Relaxed structures from a DFT study of an ordered monolayer of C6H6O (R-OH → RO* + H*, R = phenyl, H* on a surface anion) on bare rutile SnO2(110)

They can include metastable forms, forms that only their symmetry keeps from distorting, and reference structures, such as a clean host or a free molecule. Many lattices were held, and may come from another functional. Learned potentials proposed many of the starting structures, and made any amorphous part.

A slab (12 C, 12 H, 34 O and 16 Sn atoms), relaxed in rev-vdW-DF2 with the first 24 atoms held:
74
Lattice="5.2423 3.6658 0 -3.8451 5.4987 0 0 0 36" pbc="T T F"
O 0.697 4.582 1
O 3.318 6.415 1
Sn -0.614 3.666 2.164
Sn 2.007 5.498 2.164
O 0.594 1.937 2.285
O 3.216 3.77 2.285
O -1.823 5.394 2.286
O 0.799 7.226 2.286
Sn 2.619 1.833 2.57
Sn 5.24 3.666 2.57
O 0.697 4.582 3.616
O 3.318 6.415 3.616
O 2.619 1.833 4.556
O 5.24 3.666 4.556
Sn 0.696 4.582 5.634
Sn 3.317 6.415 5.634
O 0.139 2.589 5.745
O 2.76 4.421 5.745
O -1.367 4.743 5.744
O 1.254 6.576 5.744
Sn 1.308 0.917 5.898
Sn 3.93 2.749 5.898
O 2.619 1.833 7.166
O 5.24 3.666 7.166
O 0.728 4.536 7.802
O 3.349 6.369 7.802
Sn -0.6 3.643 9.123
O -1.777 5.328 9.143
Sn 2.022 5.477 9.123
O 0.844 7.161 9.143
Sn -1.204 7.298 9.232
Sn 1.418 9.131 9.232
O 0.579 1.957 9.291
O 3.201 3.79 9.292
O 0.657 4.636 10.494
O 3.278 6.47 10.493
O -1.088 7.131 11.305
O 1.535 8.964 11.305
O 0.183 2.513 12.363
O 2.806 4.348 12.36
Sn 0.748 4.501 12.566
Sn -2.486 6.341 12.598
Sn 3.368 6.335 12.566
Sn 0.135 8.175 12.596
O -1.312 4.659 12.876
O 1.309 6.492 12.876
O 2.571 1.901 13.97
O 5.196 3.726 13.973
H 2.015 2.691 14.359
H 4.638 4.518 14.357
O -1.447 2.102 14.571
O 1.173 3.942 14.57
H 0.143 6.284 15.335
H -2.488 4.424 15.387
C 0.75 4.269 15.813
C 3.383 6.069 15.823
C 0.249 5.541 16.124
C -2.365 3.668 16.163
H 3.899 4.093 16.543
H 1.242 2.303 16.576
C 0.871 3.3 16.832
C 3.523 5.082 16.822
C -0.098 5.844 17.434
C -2.69 3.945 17.484
H -3.068 4.938 17.743
H -0.478 6.843 17.669
C 0.53 3.622 18.138
C 3.199 5.378 18.139
C 0.042 4.894 18.45
C 2.711 6.642 18.481
H 0.624 2.866 18.921
H 3.311 4.607 18.906
H -0.235 5.14 19.477
H 2.453 6.87 19.517

A slab (12 C, 12 H, 34 O and 16 Sn atoms), relaxed in rev-vdW-DF2 with the first 24 atoms held:
74
Lattice="-6.4663 3.6658 0 -5.2423 -3.6658 0 0 0 36" pbc="T T F"
O -7.167 -0.917 1
O -4.546 0.916 1
Sn -5.856 0 2.164
Sn -3.235 1.833 2.164
O -4.648 -1.729 2.285
O -9.686 -0.105 2.286
O -2.027 0.104 2.285
O -7.065 1.728 2.286
Sn -2.623 -1.833 2.57
Sn -0.002 0 2.57
O -7.167 -0.917 3.616
O -4.546 0.916 3.616
O -2.624 -1.833 4.556
O -0.003 0 4.556
Sn -7.167 -0.917 5.634
Sn -4.546 0.916 5.634
O -5.103 -1.077 5.745
O -9.231 -0.756 5.744
O -2.482 0.756 5.745
O -6.61 1.077 5.744
Sn -3.934 -2.749 5.898
Sn -1.313 -0.916 5.898
O -2.623 -1.833 7.166
O -0.002 0 7.166
O -7.201 -0.869 7.806
O -4.58 0.964 7.805
Sn -8.494 -1.81 9.127
O -4.695 -1.662 9.148
Sn -5.873 0.023 9.127
O -2.074 0.171 9.148
Sn -5.269 -3.632 9.235
Sn -2.648 -1.799 9.235
O -9.674 -0.124 9.298
O -7.053 1.709 9.298
O -7.13 -0.972 10.5
O -4.509 0.861 10.5
O -5.384 -3.468 11.313
O -2.763 -1.636 11.313
O -9.282 -0.689 12.377
O -6.661 1.144 12.377
Sn -3.984 -2.679 12.606
Sn -7.222 -0.842 12.575
Sn -1.364 -0.846 12.606
Sn -4.601 0.991 12.574
O -5.16 -0.997 12.887
O -2.54 0.835 12.888
O -9.046 1.764 13.984
O -6.425 3.598 13.982
H -8.496 0.971 14.372
H -5.874 2.805 14.369
O -7.606 -0.254 14.584
O -4.986 1.584 14.583
H -5.723 -1.988 15.345
H -3.112 -0.149 15.366
C -7.424 -0.748 15.829
C -4.813 1.098 15.832
C -6.382 -1.637 16.138
C -3.773 0.21 16.154
H -9.11 0.372 16.597
H -6.503 2.224 16.582
C -5.684 1.547 16.847
C -8.29 -0.307 16.852
C -6.2 -2.055 17.45
C -3.6 -0.198 17.469
H -5.379 -2.74 17.683
H -2.783 -0.884 17.712
C -8.087 -0.725 18.159
C -5.489 1.14 18.159
C -7.044 -1.602 18.469
C -4.449 0.264 18.481
H -8.763 -0.382 18.946
H -6.167 1.494 18.939
H -6.894 -1.937 19.498
H -4.303 -0.06 19.513

A slab (12 C, 12 H, 34 O and 16 Sn atoms), relaxed in rev-vdW-DF2 with the first 24 atoms held:
74
Lattice="5.2423 3.6658 0 -3.8451 5.4987 0 0 0 36" pbc="T T F"
O 0.697 4.582 1
O 3.318 6.415 1
Sn -0.614 3.666 2.164
Sn 2.007 5.498 2.164
O 0.594 1.937 2.285
O 3.216 3.77 2.285
O -1.823 5.394 2.286
O 0.799 7.226 2.286
Sn 2.619 1.833 2.57
Sn 5.24 3.666 2.57
O 0.697 4.582 3.616
O 3.318 6.415 3.616
O 2.619 1.833 4.556
O 5.24 3.666 4.556
Sn 0.696 4.582 5.634
Sn 3.317 6.415 5.634
O 0.139 2.589 5.745
O 2.76 4.421 5.745
O -1.367 4.743 5.744
O 1.254 6.576 5.744
Sn 1.308 0.917 5.898
Sn 3.93 2.749 5.898
O 2.619 1.833 7.166
O 5.24 3.666 7.166
O 0.698 4.578 7.801
O 3.315 6.419 7.801
Sn -0.615 3.666 9.131
Sn 2.006 5.499 9.129
Sn 2.611 1.842 9.228
O 0.555 1.976 9.217
O 3.192 3.82 9.217
O -1.785 5.356 9.217
O 0.82 7.177 9.217
Sn 1.401 9.155 9.228
O 0.719 4.549 10.501
O 3.291 6.448 10.501
O 2.594 1.865 11.297
O 1.414 9.133 11.296
Sn 1.305 0.917 12.59
O 0.078 2.549 12.592
Sn 3.927 2.75 12.586
Sn 0.726 4.534 12.59
O 2.814 4.463 12.607
O -1.313 4.784 12.594
O 1.194 6.536 12.605
Sn 3.281 6.464 12.589
O 2.501 1.997 13.96
O 1.506 9.003 13.96
H 1.955 2.764 14.388
H -3.191 4.568 14.388
O -2.272 3.272 14.625
O 1.031 4.06 14.625
H 4.293 4.671 15.242
H -0.294 6.325 15.239
C -1.956 2.812 15.865
C 0.717 4.521 15.864
C 3.972 5.274 16.087
C 0.03 5.725 16.086
H 1.639 2.809 16.788
H -2.875 4.528 16.786
C -2.36 3.582 16.967
C 1.123 3.754 16.967
C 4.233 4.85 17.389
C -0.231 6.151 17.387
H -0.748 7.101 17.546
H 4.752 3.901 17.55
C -2.1 3.146 18.258
C 0.864 4.193 18.258
C 0.187 5.398 18.482
C 3.819 5.607 18.484
H 1.196 3.586 19.105
H -2.429 3.756 19.104
H 4.017 5.267 19.502
H -0.008 5.74 19.501

A slab (12 C, 12 H, 50 O and 24 Sn atoms), relaxed in rev-vdW-DF2 with the first 36 atoms held:
98
Lattice="-9.0874 1.8329 0 1.2239 -7.3316 0 0 0 36" pbc="T T F"
O -0.701 -4.583 1
O -7.167 -0.917 1
O -4.546 0.916 1
Sn -2.011 -5.499 2.164
Sn 0.61 -3.666 2.164
Sn -5.856 0 2.164
O -5.841 -5.604 2.286
O -3.22 -3.771 2.286
O -7.269 -3.562 2.285
O -0.599 -1.938 2.286
O -4.648 -1.729 2.285
O -2.027 0.104 2.285
Sn -5.245 -3.666 2.57
Sn -2.623 -1.833 2.57
Sn -0.002 0 2.57
O -0.701 -4.583 3.616
O -7.167 -0.917 3.616
O -4.546 0.916 3.616
O -5.245 -3.666 4.556
O -2.624 -1.833 4.556
O -0.003 0 4.556
Sn -0.701 -4.582 5.634
Sn -7.167 -0.917 5.634
Sn -4.546 0.916 5.634
O -1.258 -6.576 5.745
O -2.765 -4.422 5.744
O -7.725 -2.91 5.745
O -0.144 -2.589 5.744
O -5.103 -1.077 5.745
O -6.61 1.077 5.744
Sn -6.555 -4.582 5.898
Sn -3.934 -2.749 5.898
Sn -1.313 -0.916 5.898
O -5.245 -3.666 7.166
O -2.623 -1.833 7.166
O -0.002 0 7.166
O -3.359 -6.382 7.775
O -0.722 -4.54 7.768
O -7.188 -0.876 7.779
Sn -2.024 -5.482 9.084
Sn 0.606 -3.643 9.095
O -7.309 -3.502 9.148
O -4.698 -1.668 9.118
Sn -5.874 0.014 9.122
O -2.067 0.175 9.099
O -3.201 -3.799 9.231
O -0.577 -1.964 9.235
Sn -2.643 -1.801 9.238
Sn 1.199 -7.307 9.257
O -5.824 -5.627 9.263
Sn -5.259 -3.638 9.255
O -0.653 -4.626 10.428
O -4.508 0.87 10.444
O -7.155 -0.958 10.482
O 1.104 -7.219 11.324
O -5.345 -3.484 11.324
O -2.72 -1.667 11.259
O -2.778 -4.347 12.297
O -6.637 1.141 12.355
Sn -3.36 -6.345 12.514
Sn -0.746 -4.528 12.474
O -0.184 -2.57 12.465
Sn -6.593 -4.535 12.599
Sn -3.932 -2.658 12.642
Sn -7.209 -0.844 12.586
O -1.286 -6.486 12.672
Sn -1.39 -0.887 12.681
O -7.781 -2.853 12.833
O -5.172 -1.001 12.776
O -2.624 -1.849 13.933
O -5.161 -3.791 13.973
O -9.026 1.772 13.981
H -4.583 -4.541 14.358
H -8.479 0.986 14.38
O -3.537 -5.829 14.528
O -7.601 -0.291 14.582
H -2.037 -3.598 14.839
C -2.361 -5.731 15.229
C -1.604 -4.533 15.221
H -6.194 -2.411 15.387
C -6.901 -0.405 15.756
H -3.701 -0.429 15.918
C -3.119 0.492 15.939
C -0.404 -4.474 15.957
H 0.146 -3.534 15.987
C -6.226 -1.582 16.095
H -6.247 -5.752 16.404
C -0.693 -6.762 16.641
C 0.062 -5.584 16.652
C -6.945 0.658 16.672
H -8.088 -3.693 17.209
H -1.562 -0.311 17.185
C -5.606 -1.696 17.341
H -5.078 -2.622 17.59
C -6.321 0.532 17.913
C -5.65 -0.644 18.257
H -5.136 -5.965 18.618
H -5.161 -0.735 19.229

A slab (12 C, 12 H, 50 O and 24 Sn atoms), relaxed in rev-vdW-DF2 with the first 36 atoms held:
98
Lattice="7.8635 5.4987 0 -3.8451 5.4987 0 0 0 36" pbc="T T F"
O 0.697 4.582 1
O 3.318 6.415 1
O 5.939 8.248 1
Sn -0.614 3.666 2.164
Sn 2.007 5.498 2.164
Sn 4.628 7.331 2.164
O 0.594 1.937 2.285
O 3.216 3.77 2.285
O -1.823 5.394 2.286
O 5.837 5.603 2.285
O 0.799 7.226 2.286
O 3.42 9.059 2.286
Sn 2.619 1.833 2.57
Sn 5.24 3.666 2.57
Sn 7.861 5.499 2.57
O 0.697 4.582 3.616
O 3.318 6.415 3.616
O 5.939 8.248 3.616
O 2.619 1.833 4.556
O 5.24 3.666 4.556
O 7.861 5.499 4.556
Sn 0.696 4.582 5.634
Sn 3.317 6.415 5.634
Sn 5.939 8.248 5.634
O 0.139 2.589 5.745
O 2.76 4.421 5.745
O -1.367 4.743 5.744
O 5.381 6.254 5.745
O 1.254 6.576 5.744
O 3.875 8.409 5.744
Sn 1.308 0.917 5.898
Sn 3.929 2.749 5.898
Sn 6.551 4.582 5.898
O 2.619 1.833 7.166
O 5.24 3.666 7.166
O 7.861 5.499 7.166
O 0.674 4.623 7.773
O 3.294 6.455 7.78
O 5.906 8.278 7.774
O 0.544 2.001 9.116
Sn -0.627 3.687 9.09
O 3.176 3.841 9.101
Sn 2 5.52 9.106
Sn 4.606 7.348 9.108
Sn -0.022 0.032 9.25
Sn 2.6 1.865 9.237
O -1.807 5.368 9.23
O 5.788 5.663 9.163
O 0.821 7.201 9.241
Sn 5.214 3.69 9.259
O 3.43 9.038 9.264
O 0.74 4.542 10.443
O 5.96 8.207 10.433
O 3.335 6.379 10.484
O -0.093 0.159 11.314
O 2.518 2.017 11.259
O 5.096 3.792 11.333
O -1.382 4.825 12.282
O 3.832 8.477 12.355
Sn -1.984 2.841 12.49
Sn 0.651 4.625 12.508
O 1.201 6.603 12.489
Sn 1.307 1.004 12.633
O 0.066 2.65 12.644
Sn 6.499 4.647 12.591
Sn 3.27 6.495 12.585
Sn 3.837 2.78 12.687
O 2.702 4.52 12.833
O 5.337 6.337 12.8
O 2.598 1.817 13.938
O 1.463 9.1 13.982
O 4.071 10.902 13.971
H -3.219 4.662 14.364
H 2.025 8.318 14.371
O -2.141 3.357 14.512
O 2.921 7.066 14.589
H -0.596 5.572 14.78
C -0.164 4.624 15.136
C -0.958 3.446 15.19
H 4.259 4.927 15.469
C 3.615 6.967 15.766
C -0.514 2.348 15.932
C 1.05 4.665 15.858
H 1.626 5.589 15.851
H 6.729 6.95 15.959
C 4.246 5.779 16.151
H 3.12 8.994 16.337
C 0.704 2.407 16.607
C 1.497 3.56 16.569
C 3.603 8.062 16.646
H 2.448 3.598 17.103
H 1.044 1.532 17.167
C 4.843 5.685 17.411
H 5.319 4.746 17.708
C 4.206 7.957 17.898
C 4.826 6.768 18.293
H 4.192 8.817 18.573
H 5.292 6.689 19.276

A slab (12 C, 12 H, 50 O and 24 Sn atoms), relaxed in rev-vdW-DF2 with the first 36 atoms held:
98
Lattice="-9.0874 1.8329 0 1.2239 -7.3316 0 0 0 36" pbc="T T F"
O -0.701 -4.583 1
O -7.167 -0.917 1
O -4.546 0.916 1
Sn -2.011 -5.499 2.164
Sn 0.61 -3.666 2.164
Sn -5.856 0 2.164
O -5.841 -5.604 2.286
O -3.22 -3.771 2.286
O -7.269 -3.562 2.285
O -0.599 -1.938 2.286
O -4.648 -1.729 2.285
O -2.027 0.104 2.285
Sn -5.245 -3.666 2.57
Sn -2.623 -1.833 2.57
Sn -0.002 0 2.57
O -0.701 -4.583 3.616
O -7.167 -0.917 3.616
O -4.546 0.916 3.616
O -5.245 -3.666 4.556
O -2.624 -1.833 4.556
O -0.003 0 4.556
Sn -0.701 -4.582 5.634
Sn -7.167 -0.917 5.634
Sn -4.546 0.916 5.634
O -1.258 -6.576 5.745
O -2.765 -4.422 5.744
O -7.725 -2.91 5.745
O -0.144 -2.589 5.744
O -5.103 -1.077 5.745
O -6.61 1.077 5.744
Sn -6.555 -4.582 5.898
Sn -3.934 -2.749 5.898
Sn -1.313 -0.916 5.898
O -5.245 -3.666 7.166
O -2.623 -1.833 7.166
O -0.002 0 7.166
O -0.707 -4.576 7.753
O -7.148 -0.884 7.787
O -4.575 0.902 7.787
Sn -8.463 -1.812 9.049
Sn -2.032 -5.51 9.055
Sn 1.221 -7.32 9.248
O -5.815 -5.647 9.21
O -3.189 -3.815 9.188
Sn -5.25 -3.658 9.246
O -7.309 -3.508 9.161
O -0.57 -1.974 9.224
O -4.681 -1.672 9.187
Sn -5.86 0.006 9.183
O -2.063 0.149 9.204
Sn -2.632 -1.833 9.253
O -0.694 -4.58 10.356
O -3.292 -6.395 10.5
O -7.191 -0.954 10.502
O -7.865 -5.441 11.318
O -5.276 -3.622 11.28
O -2.666 -1.854 11.329
Sn -0.7 -4.574 12.345
O -1.209 -6.523 12.519
O -0.204 -2.617 12.54
O -6.583 1.082 12.509
Sn -3.316 -6.398 12.624
O -5.145 -1.056 12.643
Sn -7.19 -0.9 12.623
Sn -1.328 -0.906 12.587
Sn -6.525 -4.565 12.678
O -2.698 -4.396 12.678
Sn -3.993 -2.76 12.694
O -7.804 -2.903 12.775
O -5.238 -3.711 13.949
O -2.705 -1.669 13.999
O -9.034 1.68 13.98
H -3.24 -0.907 14.412
H -8.513 0.881 14.379
O -7.656 -0.46 14.623
O -4.161 0.589 14.65
C -2.234 -5.849 15.43
H -3.784 -4.349 15.444
H -6.176 -2.494 15.489
H -1.756 0.158 15.66
C -2.781 -4.608 15.792
C -6.877 -0.466 15.751
C -0.958 -6.199 15.903
C -6.161 -1.61 16.13
H -6.176 -5.757 16.258
C -2.041 -3.722 16.577
C -6.85 0.679 16.563
C -0.229 -5.307 16.692
H -2.47 -2.749 16.833
H 0.768 -5.589 17.04
C -0.759 -4.058 17.024
C -5.41 -1.596 17.304
H -0.177 -3.355 17.623
H -4.85 -2.49 17.592
C -6.103 0.676 17.739
C -5.373 -0.456 18.114
H -4.852 -5.758 18.362
H -4.778 -0.448 19.03

A slab (6 C, 6 H, 33 O and 16 Sn atoms), relaxed in rev-vdW-DF2 with the first 24 atoms held:
61
Lattice="-6.4663 3.6658 0 -5.2423 -3.6658 0 0 0 36" pbc="T T F"
O -7.167 -0.917 1
O -4.546 0.916 1
Sn -5.856 0 2.164
Sn -3.235 1.833 2.164
O -4.648 -1.729 2.285
O -9.686 -0.105 2.286
O -2.027 0.104 2.285
O -7.065 1.728 2.286
Sn -2.623 -1.833 2.57
Sn -0.002 0 2.57
O -7.167 -0.917 3.616
O -4.546 0.916 3.616
O -2.624 -1.833 4.556
O -0.003 0 4.556
Sn -7.167 -0.917 5.634
Sn -4.546 0.916 5.634
O -5.103 -1.077 5.745
O -9.231 -0.756 5.744
O -2.482 0.756 5.745
O -6.61 1.077 5.744
Sn -3.934 -2.749 5.898
Sn -1.313 -0.916 5.898
O -2.623 -1.833 7.166
O -0.002 0 7.166
O -7.188 -0.879 7.768
O -4.564 0.935 7.771
Sn -8.489 -1.823 9.078
O -4.697 -1.669 9.136
Sn -5.864 0.018 9.102
O -2.062 0.166 9.141
Sn -2.639 -1.813 9.239
O -9.668 -0.141 9.231
O -7.038 1.7 9.224
Sn -5.258 -3.643 9.272
O -7.159 -0.957 10.426
O -4.512 0.897 10.46
O -2.718 -1.717 11.265
O -5.305 -3.562 11.351
O -6.65 1.105 12.331
Sn -7.195 -0.857 12.47
Sn -4.579 0.955 12.545
Sn -1.378 -0.892 12.644
O -9.234 -0.727 12.559
Sn -3.93 -2.687 12.681
O -5.165 -1.038 12.663
O -2.503 0.85 12.764
O -2.611 -1.825 13.932
O -6.414 3.555 14.01
H -5.921 2.781 14.424
O -5.027 1.222 14.588
H -7.656 0.598 14.789
C -6.946 -0.152 15.168
C -5.559 0.142 15.238
H -8.522 -1.498 15.784
C -7.452 -1.285 15.84
C -4.715 -0.704 15.967
H -3.644 -0.5 15.976
C -6.601 -2.126 16.549
C -5.237 -1.822 16.616
H -1.75 0.654 17.054
H -4.56 -2.479 17.168

A slab (6 C, 6 H, 33 O and 16 Sn atoms), relaxed in rev-vdW-DF2 with the first 24 atoms held:
61
Lattice="5.2423 3.6658 0 -3.8451 5.4987 0 0 0 36" pbc="T T F"
O 0.697 4.582 1
O 3.318 6.415 1
Sn -0.614 3.666 2.164
Sn 2.007 5.498 2.164
O 0.594 1.937 2.285
O 3.216 3.77 2.285
O -1.823 5.394 2.286
O 0.799 7.226 2.286
Sn 2.619 1.833 2.57
Sn 5.24 3.666 2.57
O 0.697 4.582 3.616
O 3.318 6.415 3.616
O 2.619 1.833 4.556
O 5.24 3.666 4.556
Sn 0.696 4.582 5.634
Sn 3.317 6.415 5.634
O 0.139 2.589 5.745
O 2.76 4.421 5.745
O -1.367 4.743 5.744
O 1.254 6.576 5.744
Sn 1.308 0.917 5.898
Sn 3.93 2.749 5.898
O 2.619 1.833 7.166
O 5.24 3.666 7.166
O 0.684 4.614 7.767
O 3.294 6.432 7.771
O 0.562 2.001 9.124
Sn -0.62 3.677 9.073
Sn 1.994 5.51 9.108
Sn -0.018 0.025 9.239
O 3.163 3.822 9.161
O -1.799 5.357 9.219
O 0.819 7.194 9.229
Sn 2.604 1.845 9.273
O -1.877 2.716 10.438
O 0.689 4.551 10.446
O -0.073 0.143 11.263
O 2.536 1.898 11.356
O 1.261 6.628 12.312
Sn 0.646 4.658 12.52
Sn 3.298 6.422 12.494
Sn 3.938 2.805 12.63
O 2.699 4.453 12.627
O -1.41 4.74 12.567
Sn 1.236 0.931 12.694
O 0.106 2.671 12.784
O 1.374 9.141 13.934
O -1.141 7.239 14.012
H -0.572 6.515 14.422
O 0.584 5.174 14.579
H 2.11 7.408 14.755
C 2.568 6.474 15.117
C 1.786 5.288 15.213
H -0.856 3.804 15.735
C -1.436 2.879 15.796
H 1.688 3.289 15.993
C 2.275 4.207 15.956
C -0.959 1.794 16.518
C 3.509 4.296 16.597
H 0.006 1.843 17.025
H 3.882 3.434 17.157

A slab (6 C, 6 H, 33 O and 16 Sn atoms), relaxed in rev-vdW-DF2 with the first 24 atoms held:
61
Lattice="-6.4663 3.6658 0 -5.2423 -3.6658 0 0 0 36" pbc="T T F"
O -7.167 -0.917 1
O -4.546 0.916 1
Sn -5.856 0 2.164
Sn -3.235 1.833 2.164
O -4.648 -1.729 2.285
O -9.686 -0.105 2.286
O -2.027 0.104 2.285
O -7.065 1.728 2.286
Sn -2.623 -1.833 2.57
Sn -0.002 0 2.57
O -7.167 -0.917 3.616
O -4.546 0.916 3.616
O -2.624 -1.833 4.556
O -0.003 0 4.556
Sn -7.167 -0.917 5.634
Sn -4.546 0.916 5.634
O -5.103 -1.077 5.745
O -9.231 -0.756 5.744
O -2.482 0.756 5.745
O -6.61 1.077 5.744
Sn -3.934 -2.749 5.898
Sn -1.313 -0.916 5.898
O -2.623 -1.833 7.166
O -0.002 0 7.166
O -7.175 -0.897 7.77
O -4.55 0.913 7.771
Sn -5.855 0.01 9.105
Sn -3.244 1.832 9.08
Sn -2.63 -1.825 9.234
O -4.692 -1.68 9.174
O -9.662 -0.149 9.197
O -2.053 0.158 9.179
O -7.031 1.69 9.2
Sn -5.246 -3.66 9.274
O -7.181 -0.926 10.419
O -4.523 0.914 10.469
O -2.664 -1.79 11.261
O -5.244 -3.646 11.358
O -6.626 1.092 12.428
O -5.155 -1.073 12.548
Sn -7.188 -0.874 12.454
Sn -1.366 -0.911 12.64
O -9.226 -0.757 12.646
Sn -4.564 0.925 12.575
Sn -3.907 -2.703 12.675
O -2.483 0.83 12.677
O -2.609 -1.819 13.935
O -6.441 3.607 13.993
O -4.775 0.864 14.634
H -7.473 0.549 14.746
H -5.552 -3.261 14.796
C -6.861 -0.274 15.138
C -5.445 -0.126 15.242
H -8.593 -1.444 15.692
C -7.511 -1.34 15.79
C -4.735 -1.047 16.038
H -3.65 -0.948 16.096
C -6.786 -2.262 16.544
C -5.4 -2.087 16.686
H -2.052 0.578 17.045
H -4.824 -2.785 17.301
